Formula & Symmetry & System & Theory & Static ε_r \\
\hline
ordered Ge0.5Si0.5O2 & Cmmm, no. 65 & uniaxial ε_[010] = +3%, ε_⊥ = 0 & PBEsol & 15.6 \\